Simulation summary

Crystal  System  Functional  Result
second transition state for cleavage of the Zr–O bond in the ZrO2 cluster model Zr(OH)3-OZr(OH)3 by HF2⁻ in water  1 further explicit water, etchant at 1 mol/L, a path on which the metal first binds the new group; at this point: Zr-F forms  ωB97M-V/SMD//B3LYP-D4  WBI(Zr–O_leaving) 0.84; IAO net charge q(Zr) of the central atom 1.78 e; IAO atomic charge on the departing O atom -0.85 e; Zr-F Wiberg bond order (forming bond) 0.06
Zr(OH)3-OZr(OH)3 (ZrO2 cluster model) + F⁻ at TS1 of aqueous Zr-O bond cleavage  2 further explicit waters, etchant at 1 mol/L, a path on which the metal first binds the new group; at this point: Zr-F forms  ωB97M-V/SMD//B3LYP-D4  WBI(Zr–O_leaving) 1.02; IAO net charge q(Zr) of the central atom 1.79 e; IAO atomic charge on the departing O atom -0.85 e; Zr-F Wiberg bond order (forming bond) 0.05
TS2 of the aqueous Zr(OH)3-OZr(OH)3 + F⁻ reaction (Zr–O cleavage, cluster model of ZrO2)  1 further explicit water, etchant at 1 mol/L, a path on which the metal first binds the new group; at this point: H transfer  ωB97M-V/SMD//B3LYP-D4  WBI(Zr–O_leaving) 0.68; IAO net charge q(Zr) of the central atom 1.79 e; IAO atomic charge on the departing O atom -0.88 e
second TS in the aqueous Zr-O bond-breaking reaction between H3PO4 and the Zr(OH)3-OZr(OH)3 cluster model of ZrO2  6 further explicit waters, etchant at 1 mol/L, a path on which the metal first binds the new group; at this point: Zr-O breaks  ωB97M-V/SMD//B3LYP-D4  WBI(Zr–O_leaving) 0.05; IAO net charge q(Zr) of the central atom 1.80 e; IAO atomic charge on the departing O atom -0.80 e